Simulation summary

We ran a learned potential on LaGaSi [I41md] (pair: Ga Si) and found that its minimum MLIP antisite pair formation energy (cells relaxed with the MLIP, not with DFT) is 0.03 eV and its MLIP energy of the most stable alternative ordering relative to the crystal (smallest cells, or any cell if clearly below the crystal, relaxed with the MLIP but not DFT) is 0.0 meV per atom.